Computed values

HfZrMo2Ge2 in I4mm by HISS => density of states within about 0.2 eV of the Fermi level 0.391 states/eV per atom
Ir3 Ta1 in #194, using the TaNi₃ cell parameters by DFT (PBEsol) => density of states within about 0.2 eV of the Fermi level 0.260 states/eV per atom